First-principles data

r²SCAN run on D022 TiAl3 [I4/mmm], (110) surface finished: work function φ = 4.2 eV
GGA-PBEsol run on LiNiRhSb [P4/nmm], (100) surface, no spin finished: work function φ = 4.2 eV
r²SCAN run on Ru2B [P63/mmc], (10-10) face finished: work function φ = 4.8 eV
r2SCAN+rVV10 run on CuTe2 [P-3m1], (01-11) face finished: work function φ = 4.7 eV
r²SCAN run on Ta5VRe4 [P4/mmm], (105) face finished: work function φ = 4.8 eV
r²SCAN run on TaMo3 [Fm-3m], (331) face finished: work function φ = 4.3 eV
r²SCAN run on Sr7LaPt2 [C2/m], (001) face finished: work function φ = 2.6 eV
r2SCAN+rVV10 run on Sc2TcCo [Fm-3m], (100) face finished: work function φ = 3.4 eV
r2SCAN+rVV10 run on K2PdP2 [Cmcm], (110) face finished: work function φ = 1.9 eV
r²SCAN run on Ta5W4B2 [P4/mbm], (112) face finished: work function φ = 4.1 eV
r²SCAN run on fluorite-type PtSn2 [Fm-3m], (111) surface finished: work function φ = 4.3 eV
r²SCAN run on Pd6Zn5 [I4/mmm], (001) face finished: work function φ = 4.8 eV
r²SCAN run on TiTaRe2 [P4/mmm], (311) face finished: work function φ = 4.1 eV
r²SCAN run on rock salt SnP [Fm-3m], (100) face finished: work function φ = 4.3 eV
GGA-PBEsol run on Ni4Be5Si2 [P-3m1], (01-14) surface, no spin finished: work function φ = 5.1 eV
r²SCAN run on Ca2Pd3Zn [R-3m], (01-12) face finished: work function φ = 3.3 eV
r²SCAN run on YReCo [Imma], (103) face finished: work function φ = 3.7 eV
r²SCAN run on NbMo3N [P4/nmm], (001) surface finished: work function φ = 2.8 eV
GGA-PBEsol run on LaWB4 [Pbam], (010) face finished: work function φ = 3.5 eV
r2SCAN+rVV10 run on AgCuSnTe3 [P21/m], (001) face finished: work function φ = 4.6 eV
r²SCAN run on δ-NiIn [Pm-3m], (221) surface, no spin finished: work function φ = 4.5 eV
r²SCAN run on Cu7S3Cl4 [I-4m2], (001) face finished: work function φ = 6.2 eV
r2SCAN+rVV10 run on ZrPd2Be3 [P6/mmm], (10-12) surface finished: work function φ = 4.2 eV
r²SCAN run on Ru2TiGe [Fm-3m], (331) face finished: work function φ = 4.3 eV
r2SCAN+rVV10 run on PaRu3C [Pm-3m], (111) surface finished: work function φ = 4.4 eV
r2SCAN+rVV10 run on LiThSb2 [I4/mmm], (114) face finished: work function φ = 3.7 eV
r²SCAN run on NbWTc2 [Fm-3m], (100) face finished: work function φ = 3.5 eV
r²SCAN run on Mg2CuGa4 [P4/mmm], (110) surface finished: work function φ = 3.9 eV
r²SCAN run on rock salt TaN, (100) face finished: work function φ = 2.9 eV; vs experiment: TaN (phase not stated): work function = 4.3 eV (film, approximate, gate metal)
r²SCAN run on Hf2TiN3 [I4/mmm], (001) face finished: work function φ = 2.1 eV
r²SCAN run on TiW [Cmmm], (011) surface finished: work function φ = 3.6 eV
r²SCAN run on ScAs [P63/mmc], (11-20) face finished: work function φ = 4.0 eV